Computed values

We ran r²SCAN+rVV10 on Tl2AgBr3Cl in Amm2, orthorhombic and found that its electron DOS mass mde is 5.5 mₑ, its NC (300 K) is 3.2e+20 cm^-3, its energy separation to the next conduction band of the same spin is 2.93 eV, its effective mass of holes is 0.54 mₑ, its density-of-states mass md* for holes is 0.52 mₑ and its valence-band effective DOS at 300 K is 9.5e+18 cm^-3. When niobium oxytribromide in P-42_1m, tetragonal is calculated with r²SCAN+rVV10, the electron DOS mass mde is 5.8 mₑ, the NC (300 K) is 3.5e+20 cm^-3, the energy distance from the lowest conduction band to the next is 0.00 eV, the effective mass of holes is 2.4 mₑ, the density-of-states mass md* for holes is 6.1 mₑ and the valence-band effective DOS at 300 K is 3.7e+20 cm^-3. When K4Pd(PO4)2 in C2/m, monoclinic is calculated with r2SCAN meta-GGA, the electron DOS mass mde is 16 mₑ, the NC (300 K) is 1.6e+21 cm^-3, the energy distance from the lowest conduction band to the next is 1.86 eV, the effective mass of holes is 30 mₑ, the density-of-states mass md* for holes is 22 mₑ and the valence-band effective DOS at 300 K is 2.5e+21 cm^-3. When Li2AgSb (lithium silver antimonide) in F-43m, cubic is calculated with r2SCAN meta-GGA, the electron DOS mass mde is 0.12 mₑ, the NC (300 K) is 1.1e+18 cm^-3, the energy distance from the lowest conduction band to the next is 1.61 eV, the effective mass of holes is 0.21 mₑ, the density-of-states mass md* for holes is 0.94 mₑ and the valence-band effective DOS at 300 K is 2.3e+19 cm^-3. When FrCuZrS3 (francium copper zirconium sulfide) in Cmcm, orthorhombic is calculated with r2SCAN meta-GGA, the electron DOS mass mde is 2.2 mₑ, the NC (300 K) is 8.2e+19 cm^-3, the energy distance from the lowest conduction band to the next is 0.00 eV, the effective mass of holes is 0.71 mₑ, the density-of-states mass md* for holes is 1.4 mₑ and the valence-band effective DOS at 300 K is 4.2e+19 cm^-3. We ran r²SCAN+rVV10 on BaSnTe2 (barium tin telluride) in P4/mmm, tetragonal and found that its electron DOS mass mde is 0.37 mₑ, its NC (300 K) is 5.6e+18 cm^-3, its energy distance from the lowest conduction band to the next is 0.02 eV, its effective mass of holes is 0.15 mₑ, its density-of-states mass md* for holes is 0.24 mₑ and its valence-band effective DOS at 300 K is 3e+18 cm^-3. We ran r²SCAN+rVV10 on HgZrSe2 in R-3m and found that its electron DOS mass mde is 0.93 mₑ, its NC (300 K) is 2.3e+19 cm^-3, its energy distance from the lowest conduction band to the next is 2.16 eV, its effective mass of holes is 0.33 mₑ, its density-of-states mass md* for holes is 2.0 mₑ and its valence-band effective DOS at 300 K is 6.9e+19 cm^-3. We ran r2SCAN meta-GGA on Sr11Ru4O24 (strontium ruthenium oxide) in I4_1/a, tetragonal and found that its electron DOS mass mde is 8.9 mₑ, its NC (300 K) is 6.6e+20 cm^-3, its energy separation to the next conduction band of the same spin is 0.00 eV, its effective mass of holes is 19 mₑ, its density-of-states mass md* for holes is 11 mₑ and its valence-band effective DOS at 300 K is 9.7e+20 cm^-3. We ran r2SCAN meta-GGA on Sr2LaTaN4 (strontium lanthanum tantalum nitride) in Pmn2_1, orthorhombic and found that its electron DOS mass mde is 1.2 mₑ, its NC (300 K) is 3.1e+19 cm^-3, its energy distance from the lowest conduction band to the next is 0.23 eV, its effective mass of holes is 2.3 mₑ, its density-of-states mass md* for holes is 4.2 mₑ and its valence-band effective DOS at 300 K is 2.1e+20 cm^-3. When FeO(SO4) in C2/c is calculated with r²SCAN+U, the electron DOS mass mde is 6.3 mₑ, the NC (300 K) is 4e+20 cm^-3, the energy separation to the next conduction band of the same spin is 0.52 eV, the effective mass of holes is 10 mₑ, the density-of-states mass md* for holes is 9.8 mₑ and the valence-band effective DOS at 300 K is 7.7e+20 cm^-3. When Ba2Ru3O10 (barium ruthenium oxide) in C2/m, monoclinic is calculated with r2SCAN meta-GGA, the electron DOS mass mde is 6.6 mₑ, the NC (300 K) is 4.3e+20 cm^-3, the energy separation to the next conduction band of the same spin is 0.00 eV, the effective mass of holes is 2.6 mₑ, the density-of-states mass md* for holes is 6.9 mₑ and the valence-band effective DOS at 300 K is 4.6e+20 cm^-3. When K3CeSc3Se8 in R-3m is calculated with r²SCAN+rVV10, the electron DOS mass mde is 31 mₑ, the NC (300 K) is 4.3e+21 cm^-3, the energy distance from the lowest conduction band to the next is 0.18 eV, the effective mass of holes is 1.0 mₑ, the density-of-states mass md* for holes is 2.4 mₑ and the valence-band effective DOS at 300 K is 9.3e+19 cm^-3.